Computed values

1. layered hexagonal Al$_{0.75}$Sc$_{0.25}$N with its layers held flat and As on 4.17% of the anion sites, cell and ions relaxed to zero stress, single Al$_{36}$Sc$_{12}$N$_{46}$As$_2$ SQS cell: PBEsol (remark: not checked against measurements) energy relative to the wurtzite phase 165.6 meV per formula unit
2. rocksalt-structured ZnO with 4.17% of its cation sites taken by Li and 4.17% by Sc, cell and ions relaxed to zero stress, single Zn$_{44}$Li$_2$Sc$_2$O$_{48}$ SQS cell: PBEsol (remark: the same calculation in r2SCAN+rVV10 missed its lab check) energy relative to the wurtzite phase 172.7 meV per formula unit
3. rocksalt-structured AlN with 4.17% of its cation sites taken by Ga and 4.17% by Gd, cell and ions relaxed to zero stress, single Al$_{44}$Ga$_2$Gd$_2$N$_{48}$ SQS cell: r2SCAN+rVV10 (remark: this method missed its lab check) energy relative to the wurtzite phase 381.6 meV per formula unit
4. cubic zinc-blende Al$_{0.67}$Sc$_{0.33}$N with 8.33% of the cations substituted by Zn and 8.33% by Ti, cell and ions relaxed to zero stress, single Al$_{24}$Sc$_{16}$Ti$_4$Zn$_4$N$_{48}$ SQS cell: PBEsol (remark: not checked against measurements) energy relative to the wurtzite phase 98.6 meV per formula unit
5. rock salt AlN with P on 4.17% of the anion sites, stress-free, Al48P2N46 cell: PBEsol (remark: the same calculation in r2SCAN+rVV10 missed its lab check) energy relative to the wurtzite phase 297.7 meV per formula unit
6. Y-doped zinc-blende AlN (16.7% of cations replaced), cell and ions relaxed to zero stress, single Al$_{40}$Y$_8$N$_{48}$ SQS cell: HSE06 on r2SCAN+rVV10 geometries (remark: not checked against measurements) energy relative to the wurtzite phase 141.5 meV per formula unit
7. rock salt AlN with B on 16.7% of the cation sites and Lu on 16.7% of the cation sites, stress-free, one quasi-random Al32B8Lu8N48 cell: LDA (remark: the same calculation in r2SCAN+rVV10 missed its lab check) energy relative to the wurtzite phase 262.9 meV per formula unit
8. rocksalt-structured Al$_{0.75}$Sc$_{0.25}$N with 4.17% of its cation sites taken by Mg and 4.17% by Zr, cell and ions relaxed to zero stress, single Al$_{32}$Sc$_{12}$Zr$_2$Mg$_2$N$_{48}$ SQS cell: LDA (remark: the same calculation in r2SCAN+rVV10 missed its lab check) energy relative to the wurtzite phase 26.5 meV per formula unit
9. zinc blende GaN with Mg on 8.33% of the cation sites and Sn on 8.33% of the cation sites, stress-free, one quasi-random Ga40Mg4Sn4N48 cell: PBEsol (remark: not checked against measurements) energy relative to the wurtzite phase 4.0 meV per formula unit
10. cubic zinc-blende GaN with 25% of the cations substituted by Mg and 8.33% by W, cell and ions relaxed to zero stress, single Ga$_{32}$Mg$_{12}$W$_4$N$_{48}$ SQS cell: r2SCAN+rVV10 (remark: not checked against measurements) energy relative to the wurtzite phase -22.0 meV per formula unit
11. cubic zinc-blende GaN with 12.5% of the cations substituted by Li and 25% by Ti, cell and ions relaxed to zero stress, single Ga$_{30}$Ti$_{12}$Li$_6$N$_{48}$ SQS cell: r2SCAN (remark: not checked against measurements) energy relative to the wurtzite phase 87.3 meV per formula unit
12. rocksalt-structured AlN with 8.33% of its cation sites taken by Ga and 8.33% by Lu, cell and ions relaxed to zero stress, single Al$_{40}$Ga$_4$Lu$_4$N$_{48}$ SQS cell: r2SCAN+rVV10 (remark: this method missed its lab check) energy relative to the wurtzite phase 355.9 meV per formula unit
13. Mg/Mo co-substituted AlN in the layered hexagonal phase, kept flat, with cation-site fractions of 37.5% and 12.5%, respectively, cell and ions relaxed to zero stress, single Al$_{24}$Mg$_{18}$Mo$_6$N$_{48}$ SQS cell: HSE06 on r2SCAN+rVV10 geometries (remark: not checked against measurements; an electronic state is unsure; a structure has almost no gap, so the k-mesh may be too coarse; a structure wasn't relaxed in its final electronic state; sensitive to the k-mesh or electronic state) energy relative to the wurtzite phase 27.6 meV per formula unit